DFT results

MgH2CdO2Cl2 in P3m1 / TPSS / average volume per atom: 14.5 Å³ per atom
Al5P2AsSb2 in I-4m2 / revTPSS / average volume per atom: 24.3 Å³ per atom